First-principles data

According to GGA-PBEsol, a 2D sheet of Cl₂NbSe₂ (uniaxial ΔL/L_0 = +1% along the in-plane direction orthogonal to a shortest lattice vector) has a VBM depth below vacuum of 5.2 eV.
According to WC, a 2D sheet of MgSSeSn (biaxial in-plane strain ε = +1.5%) (remark: doubtful) has a VBM depth below vacuum of 5.8 eV.
According to HLE17, a 2D sheet of indium(III) chloride (in the InBr₃ lattice) has a VBM depth below vacuum of 10.1 eV.
According to r²SCAN, a sheet of ZrSnSSe3 (+2% uniaxial strain in its plane, at right angles to a shortest lattice vector) (remark: doubtful) has a VBM depth below vacuum of 6.2 eV.